DFT results

wurtzite aluminum nitride (space group P6<sub>3</sub>mc), (V<sub>Al</sub>–B<sub>Al</sub>) defect complex, charge -1, spin 1, about C1 symmetry, nucleus: N with 1 B at 1.59 Å and 2 Al at 1.94 to 1.95 Å, with the most spin | HSE06 | ¹⁴N A-tensor eigenvalue of smallest magnitude: -3.58 MHz | ¹⁴N HFC principal value A<sub>ii</sub> (second largest in magnitude): -3.89 MHz | ¹⁴N HFC tensor principal value of greatest magnitude: 53.4 MHz | part of the ¹⁴N hyperfine constant a<sub>iso</sub> due to core-electron spin polarization: -19.1 MHz